First-principles data

Task: estimate the r2SCAN result for a vacancy–F defect pair (V_{O}–F_{O}) in bixbyite indium(III) oxide in Ia3̄ (charge +1).
Answer: Bader charge on a single In atom at 1.3 Å from the defect centre 1.35 e, Bader charge on a single O atom at 2.1 Å from the defect centre -1.26 e, In Bader charge averaged over 2 atoms of the type with the lower signed value among 2 types 3.0 Å from the defect center 1.78 e, average Bader charge of 2 In atoms 3.0 Å from the defect center (higher-valued of 2 types at that distance) 1.94 e, Bader charge on a single O atom at 3.0 Å from the defect centre -1.28 e and O Bader charge averaged over 2 atoms located 3.2 Å from the center of the defect -1.27 e

Q: What does TASK give for O vacancy with 2 added H atoms near the amorphous Al₂O₃/amorphous InGaZnO₄ interface (0.6 Å into the amorphous Al2O3 from interface 1) (remark: one site in one model; shallow levels aren't counted; the passivant doesn't stay bonded at the defect)?
A: The equilibrium trap charge state with E_F at E_v of a-InGaZnO₄ is 4 e and the stable charge state at the CBM of amorphous InGaZnO₄ is 2 e.

Q: What does HSE06 give for W-substitutional Sb in freestanding ML 2H-WSe₂ (remark: the spin is unsure; such sites, shapes and spins missed their lab check)?
A: The net spin magnetic moment (q = +1) is 2 μ_B.

Q: What does ωB97M-V//r²SCAN+rVV10 give for the reaction O-H* + Hf(OtBu)4 → O-Hf(OtBu)3* + tBuOH (Hf(OtBu)4 = tetrakis(tert-butoxo)hafnium) at a full inhibitor layer of trimethoxy(propyl)silane (bound by Si(nPr)(OMe)3 + H* → SiC5H13O2* + CH4O; 2.5 per nm²) on a-HfO₂ slab with 6.7 surface OH per nm² (1.19 nm² cell) (remark: not checked against measurements; from a constrained structure, not a true saddle; one patch of a glass that a learned potential made)?
A: The TS energy relative to separated reactants is 3.17 eV and the inhibitor-induced shift in transition-state energy (inhibited minus uninhibited surface, each at its best site) is 5.29 eV.

Task: estimate the HSE06 (partly with r²SCAN force constants) + T-matrix and Boltzmann transport result for Sb on Ga's site in zinc-blende GaAs in F-43m (charge +2, no free-carrier scattering, 1e20 defects/cm³) (remark: the same calculation in r2SCAN missed its lab check on dopants that give free carriers; the defect's scattering is probably a little low; the change in the bonds probably reaches beyond the atoms calculated; from a small supercell, whose images affect the defect strongly).
Answer: lattice thermal conductivity at 300 K with a boundary scattering length of 20 nm 6.26 W/mK, lattice thermal conductivity at 300 K with a boundary scattering length of 100 nm 13.5 W/mK and lattice thermal conductivity at 300 K with a boundary scattering length of 1000 nm 25.1 W/mK

Q: What does HISS give for oxygen vacancy (V_O) in amorphous InGaZnO₄ quenched at 3 K/ps (remark: a learned potential made the glass; not checked against measurements; some of its traps are shallow in r2SCAN, and may ionise in a larger cell)?
A: The inter-sample standard deviation of the +2/0 thermodynamic charge transition level, between the lowest-energy sites of each charge state is 0.15 eV.

Task: estimate the PBEsol result for CaPd₂As₂ in I4/mmm (r2SCAN structure).
Answer: ρλ along the a axis at constant λ 17.9 ×10⁻¹⁶ Ω m², ρλ along the c axis at constant λ 10.0 ×10⁻¹⁶ Ω m² and constant-mean-free-path ρλ (harmonic mean over the three principal axes) 14.2 ×10⁻¹⁶ Ω m²

Task: estimate the r2SCAN result for antisite N on the Al sublattice in w-aluminum nitride (net spin 1 μB at charge -3 and 0 μB at charge -4, in a metastable form at charge -3) (remark: an unsure charge correction; such energies were too low in their lab check).
Answer: vertical photoionization energy for electron emission from charge state -4 1.79 eV and E_em^vert (h⁺ capture, initial q = -4) 3.11 eV

Task: estimate the HSE06-D3(BJ) on r²SCAN+rVV10 geometries result for single-layer MoS₂ stacked on polar single-layer CuInP₂S₆ (2×2 on 1×1 cells, the polar layer strained to fit, as the polar layer's dipole switches from away from MoS2 to toward it) (remark: not checked against measurements; probably too large, from the D3 term).
Answer: change in total energy per unit area -3.83 meV/Å²

Q: What does RPBE on r²SCAN geometries give for Ir-site As at the (111) ISF in iridium in Fm3̄m (remark: not checked against measurements)?
A: The segregation energy at the site closest to the fault plane (negative = bound) is -0.322 eV.

Task: estimate the ωB97M-V/SMD//B3LYP-D4 result for ethylenediamine-mediated hydrolysis of the Si–O linkage in the SiO₂ model compound Si(OH)₂F-OSi(OH)₃ under aqueous conditions (3 further explicit waters, etchant at 1 mol/L, associative path) (remark: this method missed its lab check).
Answer: ΔG_RC relative to isolated reactants (T = 25 °C) -16.2 kJ mol⁻¹, G_rel of the Si–O bond-forming, H-transfer transition state TS1 (25 °C, zero at separated reactants) 19.7 kJ mol⁻¹, free energy ΔG of the reaction intermediate referenced to infinitely separated reactants (adduct, 25 °C) -11.4 kJ mol⁻¹, Gibbs energy of the Si–O cleavage/H-transfer transition state TS2 at 25 °C relative to the reactants at infinite separation 21.2 kJ mol⁻¹ and ΔG of the product complex vs. separated reactants (25 °C) -1.4 kJ mol⁻¹

Task: estimate the optB88-vdW//rev-vdW-DF2 result for oxygen transfer from adsorbed MoOBr₄ to the Si-terminated (101̄1) surface of hexagonal MoSi₂ to form adsorbed MoBr₄ (remark: the same calculation in rev-vdW-DF2 missed its lab check; only an estimate, as no saddle converged; further bonds break past the saddle).
Answer: transition-state energy relative to the gas-phase reactant -2.98 eV